* NaKInGaF6 (F-43m, #216): LDA atomic volume 13.4 Å3/atom
* ordered Ba0.5Ca0.5 (Pm-3m, #221): PBEsol elastic constant C44 12.56 GPa, polycrystalline Poisson's ratio ν (Hill average) 0.296
* Li2CaSe2 (P-3m1, #164): PET-OMat-S (machine-learned potential) lowest zone-center optical phonon frequency (negative if imaginary) 101.0 cm⁻¹
* CuSnF6 (P-1, #2), -3% [010] uniaxial strain: r²SCAN (remark: without LO-TO splitting) top zone-centre optical mode 611 cm⁻¹
* BaScSiF (P4/nmm, #129): r²SCAN me* 2.42 m₀
* Mn2GaGe (Fm-3m, #225): PBEsol+DMFT calculated electronic band gap 0.00 eV
* TaIr2Cu (I4/mmm, #139), (001) biaxial strain, ε = -0.8%: r²SCAN strain perpendicular to the (001) plane 1.130 %
* SrNi2Ge (P6_3/mmc, #194): PBEsol ab-plane electron-phonon resistivity at 300 K 7.714 μΩ-cm, phonon resistivity ρph parallel to c at T = 300 K 100.8 μΩ-cm, λe-ph 0.294, mean free path of electrons at 300 K 9.662 nm
* CN (Pnnm), -4.5% biaxial strain in the (010) plane: PET-OMat-S (machine-learned potential) lowest zone-center optical phonon frequency (negative if imaginary) 335.1 cm⁻¹
* Mg2Zn3Al (R-3m, #166), (0001) biaxial strain, ε = -1.6%: PET-OMAD-S (machine-learned potential) (remark: without LO-TO splitting) top zone-centre optical mode 349 cm⁻¹
* Sn3PbSi2 (Imm2, #44): PBEsol (remark: without LO-TO splitting) top zone-centre optical mode 317 cm⁻¹
* Nb3C2 (P-3m1, #164): HSE06 heat of formation -0.65 eV/atom
* AlGe (Cm, #8): r²SCAN atomic volume 20.8 Å3/atom
* Pr2CuNi3B4 (C222, #21): PBEsol heat of formation -0.28 eV/atom
* Cu2SnS3 (Imm2, #44): PBEsol heat of formation -0.37 eV/atom; vs experimental value: Cu2SnS3 (phase not stated): formation enthalpy = -263.79 kJ/mol (298 K, from measured reaction enthalpy plus reference data)
* RhGaS (Pmn2_1, #31): PBEsol lowest zone-center optical phonon frequency (negative if imaginary) 84.36 cm⁻¹